First-principles data

PBE0-D3(BJ)//ωB97X-D3(BJ) run on gas-phase EI fragmentation pathway BH2I + e⁻ → BHI + H⁺ + 2e⁻ (remark: not checked against measurements) finished: thermochemical threshold energy at 0 K = 17.88 eV
LAK on r2SCAN geometries run on amorphous InGaZnO_x (In/Ga/Zn molar ratio 1/3/6), O atom (bonded to 1 In, 1 Ga and 2 Zn; 3.90 Å from the defect) at interstitial H (charge -1; as a hydroxyl; nearest metals Zn at 2.4 Å, Ga at 2.4 Å, Zn at 2.6 Å, Ga at 2.9 Å and Zn at 3.2 Å) (remark: such values missed their lab check; a learned potential made the glass; it may ionize in a larger cell; metals trap two of the electrons, and in HSE06 such forms are almost never as stable as charge +1) finished: quadrupole coupling C_Q of ¹⁷O = -2.34 MHz
optB88-vdW//rev-vdW-DF2 run on reaction Al(iPr-amd)(CH3)* → Al(iPr-amd)* + CH3* on Al-terminated θ-CuAl2(001), iPr-amd: N,N'-diisopropylacetamidinate (remark: this method puts whole depositions too far uphill) finished: reaction energy (each species adsorbed separately) = 0.18 eV
optB88-vdW//rev-vdW-DF2 run on the reaction Ir(acac)(CO)2* → Ir(CH3C(O)CC(CH3)O)(CO)2* + H* on Ir(111) precovered with 2.5 acac per nm², 1.61 nm² cell, acac: acetylacetonate (remark: the same calculation in rev-vdW-DF2 missed its lab check on clean surfaces' barriers) finished: activation barrier from the adsorbed reactant = 1.09 eV, energy of the transition state relative to the gas-phase reactant = -0.59 eV, energy of the transition state less that on the clean surface, both relative to the gas = 1.18 eV
HSE06 hybrid DFT run on tetragonal rutile SnO2, F hopping between interstitial positions, path: the lowest for long-range travel along one line, charge -1 (remark: not checked against measurements) finished: migration barrier = 0.08 eV, migration volume (positive if pressure raises the barrier) = 0.6 Å³, slope of the migration barrier with tensile biaxial strain in the (001) plane = -6 meV/%, slope of the migration barrier with tensile strain under uniaxial stress along [100] (minimum over orientations) = -43 meV/%, slope of the migration barrier with tensile strain under uniaxial stress along [100] (maximum over orientations) = 40 meV/%
B2GP-PLYP-D3(BJ)//ωB97X-D3(BJ) run on gas-phase ion-pair formation e⁻ + In(CH2Ph)Cl2 → InCl2⁻ + CH2Ph⁺ + e⁻ (remark: not checked against measurements) finished: thermochemical threshold energy at 0 K = 5.97 eV
transition-state theory with Eckart tunneling on r2SCAN-D4//ωB97X-D3(BJ) run on gas-phase reaction RuO4 + SiF(OSiH3)3 → RuO3(OSi(OSiH3)3)F, second reactant: a molecular model of a fluoride; surface modeled: silica (remark: not checked against measurements; a lower saddle may exist) finished: log10 of the rate constant in cm³ molecule⁻¹ s⁻¹ (100 °C, high-pressure limit) = -33.0, log10 of the rate constant in cm³ molecule⁻¹ s⁻¹ (200 °C, high-pressure limit) = -29.1, log10 of the rate constant in cm³ molecule⁻¹ s⁻¹ (300 °C, high-pressure limit) = -26.5, log10 of the rate constant in cm³ molecule⁻¹ s⁻¹ (400 °C, high-pressure limit) = -24.8
RPBE run on B on an interstitial site at the (011) twin boundary in C54-structured TiSi2, solute coverage of one atom per 1.13 nm², a < b < c setting (remark: not checked against measurements; the fracture surfaces are metastable) finished: Rice-Wang change in the work of separation per solute atom (negative if embrittling) (solute left where the cleavage finds it) = -0.57 eV
r2SCAN meta-GGA run on amorphous InGaZnO_x (In/Ga/Zn molar ratio 5/1/6), O atom (bonded to 2 In and 1 Ga; 3.59 Å from the defect) at an O vacancy (charge 0; the missing O was bonded to 4 In; nearest metals In at 1.5 Å, In at 2.1 Å, In at 2.2 Å, In at 2.6 Å and Zn at 3.7 Å) (remark: such values missed their lab check; a learned potential made the glass) finished: quadrupole coupling C_Q of ¹⁷O = 3.37 MHz, field-gradient asymmetry η = 0.33
r2SCAN-D4//ωB97X-D3(BJ) run on the gas-phase dissociation ZnH(iPr) → ZnH + iPr (remark: not checked against measurements) finished: bond dissociation energy at 0 K = 2.39 eV
rev-vdW-DF2 run on decomposition of surface-bound RuO(CH2CHCHCH2) to surface-bound Ru(CH2CHCHCH2) and oxygen adatom on Ru(0001) (remark: this method puts whole depositions too far uphill) finished: reaction energy (each species adsorbed separately) = -0.23 eV
r2SCAN+rVV10//rev-vdW-DF2 run on reaction Ti(N(CH3)2)(Cp)* → Ti(Cp)* + N(CH3)2* on Si-terminated TiSi(210) (axes b < c < a) (remark: this method puts whole depositions too far uphill) finished: reaction energy (each species adsorbed separately) = 0.68 eV
optB88-vdW//rev-vdW-DF2 run on loss of one I atom from adsorbed Al(CH2CHCH2)I to the Al/Ni-terminated NiAl(110) surface, leaving Al(CH2CHCH2)* and I* (remark: the same calculation in rev-vdW-DF2 missed its lab check; only an estimate, as no saddle converged) finished: activation barrier from the adsorbed reactant = 0.12 eV
TASK on r2SCAN geometries run on As-site-doped InAs (F-43m) with 5.6×10²⁰ Te atoms per cm³ (3.12% of that sublattice), periodic doping, neutral charge state, lattice vectors held at pristine r2SCAN+rVV10 values, SOC off (remark: the same calculation in HSE06 missed its lab check) finished: rise of the absorption edge (undoped host with as many electrons in rigid bands) = 1.381 eV, optical effective mass (undoped host with as many electrons in rigid bands) = 0.263 m_e, unscreened plasma energy (undoped host with as many electrons in rigid bands) = 1.71 eV
r2SCAN+rVV10 run on V_O at the 180° domain wall parallel to (100) in the polar orthorhombic Pca2₁ phase of ZrO2, defect of charge 0 at the 3-coordinated O site (0.25, 0.75, 0.25) in paraelectric parent coordinates, one per 51 Å² of wall, tetragonal pattern unreversed, polar layers unshifted (remark: not checked against measurements; the wall slides freely from some places; the fixed cell favours places midway through a step) finished: binding energy to the wall (positive if they attract) = 0.182 eV
r2SCAN with HSE06 band edges run on Al7BN8 in No. 8, H interstitial (H_i), atomically ordered alloy, growth limit most favourable to defect formation, hydrogen chemical potential of -0.71 eV measured from the element (remark: a lower state may be missing; not checked against measurements) finished: formation energy with Fermi level at valence band top (charge +1) = -2.00 eV, formation energy with Fermi level at valence band top (charge 0) = 2.07 eV, formation energy with Fermi level at valence band top (charge -1) = 5.05 eV, formation energy with Fermi level in mid gap = 0.54 eV
r2SCAN-D4//ωB97X-D3(BJ) run on gas-phase dissociative electron attachment e⁻ + AlEtCl → AlCl + C2H5⁻ (remark: not checked against measurements) finished: thermochemical threshold energy at 0 K = 1.78 eV
RPBE//r2SCAN+rVV10 run on hydroxylated anatase TiO2 (001) surface, 4.7 terminal OH nm⁻², etch step *Ti + *OH + HBr(g) → *Ti-Br + H2O(g) (HBr turning OH into H2O), cell area 1.28 nm² (remark: not checked against measurements) finished: adsorption energy before reaction (negative if bound) = -0.11 eV, reaction energy (from the separated reactants to the separated products) = 1.44 eV, reaction energy (from the separated reactants to the adsorbed products, before desorption) = 0.17 eV
LAK on r2SCAN geometries run on a-InZnO (In:Zn = 1:2), O atom (bonded to 1 In and 3 Zn; 3.37 Å from the defect) at an O vacancy (charge 0; the missing O was bonded to 2 In and 2 Zn; nearest metals In at 2.0 Å, Zn at 2.0 Å, Zn at 2.1 Å, In at 2.4 Å and Zn at 3.4 Å) (remark: such values missed their lab check; a learned potential made the glass; it may ionize in a larger cell) finished: quadrupole coupling C_Q of ¹⁷O = 1.33 MHz
HSE06 on r2SCAN geometries run on a-InGaZnO4 obtained at a quenching rate of 270 K ps⁻¹, H atom (neighbours Zn at 1.71 Å (which has 3 O), Zn at 1.85 Å (4 O); nearest O at 2.50 and 2.57 Å) with the most spin in its sphere at interstitial H (charge 0; as H on metal; nearest metals Zn at 1.7 Å, Zn at 1.9 Å, In at 2.7 Å, Ga at 2.9 Å and Ga at 3.1 Å) (remark: a learned potential made the glass; the structure isn't a minimum in HSE06; this form is never the stable one in HSE06) finished: isotropic ¹H hyperfine coupling = 777 MHz, principal ¹H hyperfine value (smallest in size) = 773 MHz, principal ¹H hyperfine value (middle in size) = 776 MHz, principal ¹H hyperfine value (largest in size) = 780 MHz
rev-vdW-DF2 run on NH2 on CsCl-structured RuSi(110), mixed Ru/Si termination finished: net Bader charge on the adsorbate = -0.63 e, work function change on adsorption (one adsorbate per 0.97 nm²) = -0.56 eV, highest harmonic wavenumber of the adsorbate = 3450 cm-1
DFT (PBEsol) run on erbium-doped ZrO2 in the polar Pca2_1 phase, Er on 6.25% of cation sites with compensating V_O on 1.56% of O sites, coherently strained (001) film, +2% biaxial, disorder represented by one Zr30Er2O63 quasirandom cell, single ferroelectric domain, 1-axis long, 3-axis parallel to the fluorite-referenced polarization (remark: not checked against measurements) finished: piezoelectric constant d33,f of a clamped film (along its normal) = -6.05 pm/V
LAK + Boltzmann transport with a constant mean free path run on Zr5Sn4 in P63/mcm, r2SCAN structure (remark: the same calculation in r2SCAN missed its lab check; so anisotropic that a polycrystal's value can lie far from the mean) finished: ordinary weak-field Hall coefficient at 295 K (negative if electron-like) (field along a) = 2.72 ×10⁻¹⁰ m³/C, ordinary weak-field Hall coefficient at 295 K (negative if electron-like) (field along c) = 6.08 ×10⁻¹⁰ m³/C, ordinary weak-field Hall coefficient at 295 K (negative if electron-like) (averaged over directions) = 3.84 ×10⁻¹⁰ m³/C
transition-state theory with Eckart tunneling on ωB97M-V//ωB97X-D3(BJ) run on the gas-phase protolysis TiCl4 + HN(CH3)2 → Ti(N(CH3)2)Cl3 + HCl (remark: this method missed its lab check on rates) finished: log10 of the reaction probability per collision (100 °C, high-pressure limit) = -11.4, log10 of the reaction probability per collision (200 °C, high-pressure limit) = -10.0, log10 of the reaction probability per collision (300 °C, high-pressure limit) = -9.1, log10 of the reaction probability per collision (400 °C, high-pressure limit) = -8.4
transition-state theory on HSE06-D3(BJ)//r2SCAN+rVV10 run on methylated amorphous SiO2 with 2.8 × 10¹⁴ Si-CH3/cm² and 1.4 × 10¹⁴ OH/cm² (SiOCH model), butylphosphonic acid adsorbed, supercell area of 1.45 nm² (remark: not checked against measurements; one patch of a glass that a learned potential made; the slab may have a lower form) finished: Arrhenius activation energy of molecular desorption (250 °C) = 1.26 eV, log10 of the rate constant of molecular desorption in s⁻¹ (150 °C) = 4.4, log10 of the rate constant of molecular desorption in s⁻¹ (250 °C) = 7.3, log10 of the rate constant of molecular desorption in s⁻¹ (350 °C) = 9.3, log10 of the rate constant of molecular desorption in s⁻¹ (450 °C) = 10.6
transition-state theory on RPBE with rev-vdW-DF2's prefactor run on one S adatom on pristine θ-TaN(0001) with Ta termination (remark: the same calculation in r2SCAN+rVV10 missed its lab check on barriers) finished: rate per path of hopping in the easiest direction (25 °C) = 41 s⁻¹, rate per path of hopping in the easiest direction (100 °C) = 6900 s⁻¹, rate per path of hopping in the easiest direction (250 °C) = 2.4e+06 s⁻¹, rate per path of hopping in the easiest direction (400 °C) = 6.1e+07 s⁻¹
HSE06 on r2SCAN geometries run on a-InGaO (In:Ga = 2:1), O atom (of those within 4 Å) whose 1s level changes most at an O vacancy (charge +2) (remark: such values missed their lab check; a learned potential made the glass; some sites aren't minima in HSE06; some sites include a lasting rearrangement of the glass) finished: size of the quadrupole coupling C_Q of ¹⁷O (mean over 7 sites) = 3.95 MHz, size of the quadrupole coupling C_Q of ¹⁷O (lowest of 7 sites) = 2.56 MHz, size of the quadrupole coupling C_Q of ¹⁷O (highest of 7 sites) = 6.23 MHz, scatter (1σ) of the size of the quadrupole coupling C_Q of ¹⁷O (over 7 sites) = 1.42 MHz
PBEsol + Boltzmann transport with a constant mean free path run on skutterudite-type NiSb3, relaxed using the r2SCAN functional (remark: not checked against measurements) finished: transverse orbital magnetoresistance Δρ/ρ (averaged over three axes, with field times mean free path at 100 T nm) = 4.2 %, transverse orbital magnetoresistance Δρ/ρ (averaged over three axes, with field times mean free path at 1000 T nm) = 52 %, longitudinal orbital magnetoresistance Δρ/ρ (averaged over three axes, with field times mean free path at 100 T nm) = 1.5 %, longitudinal orbital magnetoresistance Δρ/ρ (averaged over three axes, with field times mean free path at 1000 T nm) = 17 %
r2SCAN+rVV10 run on two-dimensional α-type In2Se3 monolayer, at -2% biaxial strain, uniform polarization reversal at fixed lattice, starting with the fourfold metal below and sixfold above, s is the path length over all atoms (remark: not checked against measurements) finished: electrostatic potential step at s = 2.94 Å (vacuum above minus below) = -0.08 V, electrostatic potential step at s = 3.38 Å (vacuum above minus below) = 0.40 V, electrostatic potential step at s = 3.79 Å (vacuum above minus below) = 0.78 V, electrostatic potential step at s = 4.25 Å (vacuum above minus below) = 1.07 V, electrostatic potential step at s = 4.66 Å (vacuum above minus below) = 1.26 V, electrostatic potential step at s = 5.07 Å (vacuum above minus below) = 1.36 V
harmonic transition-state theory on optB88-vdW//rev-vdW-DF2 run on SiH3SiH2SiH2* → SiH3SiH2* + SiH2* on Si-terminated TaSi2(10-12) (remark: the same calculation in rev-vdW-DF2 missed its lab check on barriers) finished: log10 of the forward rate constant in s⁻¹ (200 °C) = 6.2, log10 of the forward rate constant in s⁻¹ (300 °C) = 7.4, log10 of the forward rate constant in s⁻¹ (400 °C) = 8.3, log10 of the backward rate constant in s⁻¹ (300 °C, per site at unit coverages) = 4.2
RPBE//rev-vdW-DF2 run on *CH3CH2OH → *CH3CHOH + *H on Mo(110) predosed with fluorine to 10.7 atoms nm⁻², A = 1.12 nm² (remark: the layer has a lower arrangement that the search missed; the barrier may be too high, as the path starts above the reactants' lowest state; the layer rearranges into a higher form than its reference, and a lower one may exist) finished: activation barrier from the adsorbed reactant = 1.58 eV, energy of the transition state less that on the clean surface, both relative to the gas = 0.48 eV
RPBE//rev-vdW-DF2 run on SiI3OC(CH3)(CHC(CH3)(O)) adsorbed on Si-terminated PtSi(011) (axes b < a < c) (remark: the same calculation in rev-vdW-DF2 missed its lab check; a lower, chelated state may have been missed) finished: adsorption energy (negative if bound) = -0.89 eV, formation energy (against CH4(g), H2O(g), SiH4(g), HI(g) and H2(g)) = 3.54 eV